Q: What does r2SCAN give for Ca5CuIn4 (P4/mmm)?
A: The interband ε2 (3 eV) is 7.8 and the interband ε2 (5 eV) is 4.6.

Task: estimate the r2SCAN result for NbCuSn (Pnma, No. 62).
Answer: interband ε2 (0.5 eV) 70, interband ε2 (0.75 eV) 45, interband ε2 (1 eV) 31, interband ε2 (1.25 eV) 26, interband ε2 (1.5 eV) 25 and interband ε2 (2 eV) 21

Q: What does r2SCAN give for Nb4Mo3Ir (Pmmm)?
A: The interband ε2 (3 eV) is 20 and the interband ε2 (5 eV) is 19.

Task: estimate the r2SCAN result for Ba2IrO3 (Immm, No. 71).
Answer: interband ε2 (3 eV) 2.9 and interband ε2 (5 eV) 2.6

Task: estimate the r2SCAN result for Ni2AsP (P2_1/c, No. 14).
Answer: interband ε2 (3 eV) 15 and interband ε2 (5 eV) 10

Task: estimate the r2SCAN result for W3Mo4Cr (P4/mmm, No. 123).
Answer: interband ε2 (3 eV) 24 and interband ε2 (5 eV) 22

Q: What does r2SCAN give for Pd16Se7 (I-43m)?
A: The interband ε2 (0.5 eV) is 37, the interband ε2 (0.75 eV) is 36, the interband ε2 (1 eV) is 42, the interband ε2 (1.25 eV) is 36, the interband ε2 (1.5 eV) is 24 and the interband ε2 (2 eV) is 14.

Q: What does r2SCAN+rVV10 give for ScTe (P-6m2, No. 187)?
A: The interband ε2 (3 eV) is 9.1 and the interband ε2 (5 eV) is 11.

Task: estimate the r2SCAN result for Mg12RhIn3 (P4/mmm, No. 123).
Answer: interband ε2 (0.5 eV) 111, interband ε2 (0.75 eV) 54, interband ε2 (1 eV) 47, interband ε2 (1.25 eV) 41, interband ε2 (1.5 eV) 33 and interband ε2 (2 eV) 16

Task: estimate the r2SCAN result for MnCoRuGa (F-43m, No. 216).
Answer: interband ε2 (0.5 eV) 55, interband ε2 (0.75 eV) 30, interband ε2 (1 eV) 27, interband ε2 (1.25 eV) 28, interband ε2 (1.5 eV) 26 and interband ε2 (2 eV) 27

Task: estimate the r2SCAN result for LaAu2Ge2 (P4/nmm, No. 129).
Answer: interband ε2 (3 eV) 13 and interband ε2 (5 eV) 6.9

Task: estimate the r2SCAN result for Ti2RhGe2 (P4/mbm, No. 127).
Answer: interband ε2 (3 eV) 16 and interband ε2 (5 eV) 9.7

Task: estimate the r2SCAN result for La4RuSn2 (C2/m).
Answer: interband ε2 (0.5 eV) 33, interband ε2 (0.75 eV) 32, interband ε2 (1 eV) 28, interband ε2 (1.25 eV) 23, interband ε2 (1.5 eV) 22 and interband ε2 (2 eV) 18

Q: What does r2SCAN+U give for Ba2FePtO6 (Fm-3m, No. 225)?
A: The interband ε2 (3 eV) is 3.4 and the interband ε2 (5 eV) is 3.3.

Task: estimate the r2SCAN result for Zr3Pd2Zn9 (Immm).
Answer: interband ε2 (3 eV) 9.5 and interband ε2 (5 eV) 11

Task: estimate the r2SCAN result for Lu3Ni8Al (P6_3/mmc, No. 194).
Answer: interband ε2 (3 eV) 11 and interband ε2 (5 eV) 6.1

Task: estimate the r2SCAN result for V5W4Al (P4/mmm, No. 123).
Answer: interband ε2 (3 eV) 20 and interband ε2 (5 eV) 19

Q: What does r2SCAN give for TiZn15 (P-6m2)?
A: The interband ε2 (3 eV) is 20 and the interband ε2 (5 eV) is 3.5.

Q: What does r2SCAN give for Ni5Ga2Si (I4/mmm)?
A: The interband ε2 (0.5 eV) is 51, the interband ε2 (0.75 eV) is 54, the interband ε2 (1 eV) is 61, the interband ε2 (1.25 eV) is 44, the interband ε2 (1.5 eV) is 28 and the interband ε2 (2 eV) is 17.

Q: What does r2SCAN give for Sr2PtGa4Ge3 (P-4m2)?
A: The interband ε2 (3 eV) is 16 and the interband ε2 (5 eV) is 7.6.

Q: What does r2SCAN give for YbMgF4 (C2/c)?
A: The interband ε2 (3 eV) is 0.55 and the interband ε2 (5 eV) is 0.50.

Task: estimate the r2SCAN+rVV10 result for Y2CoC (Immm, No. 71).
Answer: interband ε2 (0.5 eV) 23, interband ε2 (0.75 eV) 23, interband ε2 (1 eV) 23, interband ε2 (1.25 eV) 23, interband ε2 (1.5 eV) 22 and interband ε2 (2 eV) 14

Q: What does r2SCAN+rVV10 give for TaSiSe (P4/nmm, No. 129)?
A: The interband ε2 (0.5 eV) is 20, the interband ε2 (0.75 eV) is 16, the interband ε2 (1 eV) is 9.4, the interband ε2 (1.25 eV) is 7.4, the interband ε2 (1.5 eV) is 9.7 and the interband ε2 (2 eV) is 11.

Q: What does r2SCAN give for AgIn2S4 (Fd-3m)?
A: The interband ε2 (0.5 eV) is 15, the interband ε2 (0.75 eV) is 4.9, the interband ε2 (1 eV) is 3.7, the interband ε2 (1.25 eV) is 3.4, the interband ε2 (1.5 eV) is 0.82 and the interband ε2 (2 eV) is 1.4.